When a struck N lattice atom in trisilicon tetranitride (β-Si3N4 structure, off the threefold axes, bonded to 3 Si, 182-atom cell at 0 K, kicked along [-0.5 1 -0.5 -0.02], 62° from pointing at a bonded neighbour, on a line that passes 0.0 Å from the N atom 4.8 Å ahead, one trajectory after a recoil of 29.7 eV) is calculated with r²SCAN molecular dynamics, the displacement of the primary knock-on atom from its lattice site at 293.65 fs is 2.48 Å.